Computed values

formula, system, method, remark, closest nonbonded contact between adsorbate O and surface Sn [Å], largest-magnitude change in W-C bond length on adsorption (signed) [Å]
W(CO)6 adsorbed on fluorinated rutile SnO2(110) with 4.7 terminal and 4.7 bridging F per nm², "coverage 0.78 per nm², intact", r2SCAN+rVV10, "the gap nearly closes, so it's sensitive to the cell and method", 3.47, 0.017